| compound | symmetry | system | method | remark | result |
|---|---|---|---|---|---|
| orthorhombic Ag₂Te₃ | #71 | - | PET-OMAD-S (machine-learned potential) | - | G_VRH 10.97 GPa; polycrystalline Young's modulus (Hill) 30.73 GPa; Hill-averaged Poisson ratio 0.401; longitudinal sound speed in the polycrystalline material 3.038 km/s; vt (polycrystal) 1.236 km/s; Debye temperature (elastic) 137.7 K |
| rhombohedral Ca₂Pd₃Bi | #166 | Sr-for-Ca substitution, Sr doping level: 12.5% | r²SCAN | - | electronic density of states near the Fermi level (within about 0.4 eV) 0.440 states/eV per atom |
| monoclinic Ba₂SnTe₃ | #15 | (001) surface, 4.5-Å-thick slab | HSE06 | - | computed minimum direct band gap 1.444 eV |
| monoclinic CdCa₄O₅ | #12 | - | r²SCAN | - | density 4.269 g/cc; average nearest-neighbor distance 2.380 angstrom; unit-cell parameter a 11.21 angstrom; length of lattice vector b 3.394 angstrom; lattice constant c 8.278 angstrom; conventional unit-cell parameter β 119.4 deg |
| trigonal Mg₃Cd₃S₄Te₂ | #156 | neutral Cd vacancy (next to 1 S and 3 Te), 48 atoms per supercell | PBEsol | doubtful | total spin moment ms of the cell 0.148 Bohr magnetons; highest spin magnetic moment among all atomic sites 0.024 Bohr magnetons |
| orthorhombic AgCu₂PS₄ | #31 | Cd-for-Ag substitution, site fraction 1/4 | r²SCAN | - | unit-cell parameter a 7.699 angstrom; length of lattice vector b 6.241 angstrom; lattice constant c 6.201 angstrom; average of the 4 shortest interatomic distances from the doping site 2.596 angstrom; ΔV/V (per-atom volumes) 0.825 % |
| rhombohedral UCaO₄ | #166 | neutral Ca vacancy, 24 atoms per supercell | PBEsol | - | mean radial displacement of the defect's first coordination shell (positive outward) 0.160 angstrom; maximum atomic displacement in the host lattice 0.288 angstrom |
| PdCrO4 | I41md | - | HSE06 | - | highest spin magnetic moment among all atomic sites 1.862 Bohr magnetons |
| rhombohedral LuBiO₂ | #166 | (112̄0) surface, 6.8-Å-thick slab | HSEsol | doubtful: this k-mesh is coarse for a metal | ionization potential 2.94 eV |
| tetragonal Sc₈Sn₃Bi | #107 | - | MACE-MPA-0 (machine-learned potential) | - | compression modulus 56 GPa |
| HfTaSe3Te | P3m1 | - | r2SCAN+rVV10+SOC | - | electronic density of states near the Fermi level (within about 0.4 eV) 0.359 states/eV per atom |
| monoclinic SrAlVO₅ | #15 | neutral O vacancy (3-fold site), 32 atoms per supercell | r²SCAN | - | computed HOMO-LUMO gap 0.802 eV |
| tetragonal Al₂GeS | #122 | As-for-Ge substitution, site fraction 1/8 | r²SCAN | doubtful | total spin moment ms of the cell 0.162 Bohr magnetons; highest spin magnetic moment among all atomic sites 0.002 Bohr magnetons |
| monoclinic Co₃Pt₄Ni₂ | #12 | (100) surface, 7.8-Å-thick slab | HISS | - | electronic density of states near the Fermi level (within about 0.2 eV) 0.248 states/eV per atom; electron spin polarization in an energy window around EF 11.28 %; highest spin magnetic moment among all atomic sites 2.626 Bohr magnetons |
| tetragonal AgCuIn₂Te₄ | #121 | Zn-for-Ag substitution, site fraction 1/4 | r²SCAN | - | substitution energy 0.11 eV |
| ZrTi7Se8 | Cm | - | PET-MAD-S 1.6 (machine-learned potential) | - | compression modulus 97 GPa |
| CoPt3 | Pm-3m | (111) surface, 6.6 Å film | HSE06 | - | computed bandgap 0.00 eV |
| monoclinic BiSb₅SeTe₈ | #8 | - | PBEsol+D3(BJ) | doubtful: the gap is so narrow that the bands may be inverted | mh* (harmonic average over directions) 0.207 m_e |
| orthorhombic Ga₅NAs₄ | #44 | neutral As vacancy (site 2 of 2), 30 atoms per supercell | OFR2 | - | electronic density of states near the Fermi level (within about 0.4 eV) 0.114 states/eV per atom |
| tetragonal scheelite BiVO₄ | - | W-for-vanadium substitution, site fraction 1/4 | rVV10+U | - | total spin moment ms of the cell 1 Bohr magnetons; highest spin magnetic moment among all atomic sites 0.519 Bohr magnetons |
| Cd2HgSeTe2 | Cmc21 | (010) surface, 7.8 Å film | TM | - | electron affinity 4.07 eV |
| rhombohedral MnNiSTe | #160 | neutral Mn antisite on the Te site, 28 atoms per supercell | r2SCAN+rVV10 | doubtful | electronic density of states near the Fermi level (within about 0.4 eV) 0.433 states/eV per atom; electron spin polarization in an energy window around EF 47.24 %; total spin moment ms of the cell 30.03 Bohr magnetons; highest spin magnetic moment among all atomic sites 4.405 Bohr magnetons |
| hexagonal Hf₂W₂C₃Si | #194 | P-for-C substitution (next to 6 W), P doping level: 5.56% | PBEsol | - | electronic density of states near the Fermi level (within about 0.4 eV) 0.368 states/eV per atom |
| SrPt₂CuSi₂ | - | (101̄0)-cut slab, thickness ≈ 11 Å, indices referred to the ordered cell, Pd substituted for the outermost Pt | HSE06 | doubtful | electronic density of states near the Fermi level (within about 0.2 eV) 0.276 states/eV per atom |
| trigonal La₃Rh₂CuIn₃ | #157 | neutral In antisite on the La site, 27-atom host supercell, chemical potentials taken from the elemental phases | HSE06 | doubtful: it includes the strain energy of another functional's geometry | E_form 1.62 eV |
| cubic CoAsTe | #198 | (001) surface, 8.9-Å-thick slab | r2SCAN+rVV10 | - | computed bandgap 0.24 eV |
| Bi2Sb2Se3Te3 | - | S substituting for Se (3-fold site) in a sheet, 1 in 6 | optB86b-vdW | doubtful | electron affinity 5.14 eV |
| BaMgSi | Pnma | (010) surface, 11.9 Å film | r²SCAN | - | ionization potential 3.00 eV |
| trigonal Ga₂AlN₃ | #157 | Si-for-Ga substitution (site 1 of 2), site fraction 1/12 | PET-OMat-S (machine-learned potential) | - | substitution energy -1.01 eV |
| orthorhombic MgCu₂SiS₄ | #31 | Mo-for-Mg substitution, site fraction 1/4 | GAM | - | substitution energy 4.24 eV |
| Pt2Ni2Cu5Al | C2 | - | r2SCAN+rVV10 | doubtful: it includes the strain energy of another functional's geometry | formation energy per atom -0.20 eV per atom |
| tetragonal CaMg₂Cu₂ | #139 | (100) surface, 8.3-Å-thick slab | r²SCAN | - | computed bandgap 0.00 eV |